We ran GGA-PBE on the (100) surface of CsLaCdN2 in Cmc21 (5.6 Å film) (remark: doubtful: it includes the strain energy of another functional's geometry) and found that its surface energy σ is 0.80 J m⁻².
We ran rigid-ion Morse (force field) on theta-Al₂O₃ (100) (17.4 Å film) and found that its surface energy σ is 1.73 J m⁻². In the lab, Al2O3 (phase not stated) shows a mean surface energy of 0.905 J/m² (polycrystal).
We ran GGA-PBEsol on CoCu (100) in C2/m (4.0 Å film) and found that its surface energy σ is 2.02 J m⁻².
When Sr₃As₄ (010) in Fdd2 (8.9 Å film) is calculated with SCAN (remark: doubtful: it includes the strain energy of another functional's geometry), the surface energy σ is 0.56 J m⁻².
When 6H-ZnS (101̄0) (10.9 Å film) is calculated with LAK (remark: doubtful: it includes the strain energy of another functional's geometry), the surface energy σ is 0.95 J m⁻².
When rock-salt CaSe (001) (17.9 Å film) is calculated with GGA-PBE, the surface energy σ is 0.37 J m⁻².
We ran EAM (force field) on TaW (100) in Cmmm (9.7 Å film) and found that its surface energy σ is 2.65 J m⁻².
We ran rev-vdW-DF2 on the (11-20) surface of TaMoN2 in P63/mmc (5.8 Å film) (remark: doubtful: it includes the strain energy of another functional's geometry) and found that its surface energy σ is 2.86 J m⁻².
When AlBN₂ (112̄0) in P3m1 (7.1 Å film) is calculated with PBEsol+D3(BJ) (remark: doubtful: it includes the strain energy of another functional's geometry), the surface energy σ is 1.56 J m⁻².
When ordered Sn₀.₂₅Si₀.₇₅C (112̄0) in P3m1 (6.4 Å film) is calculated with GGA-PBE (remark: doubtful: it includes the strain energy of another functional's geometry), the surface energy σ is 2.06 J m⁻².
When Co₂NiSi₆ (112̄0) in P3̄m1 (5.6 Å film) is calculated with SevenNet-0 (machine-learned potential), the surface energy σ is 1.00 J m⁻².
We ran r²SCAN on NbP (110) in I4₁md (7.0 Å film) and found that its surface energy σ is 2.27 J m⁻².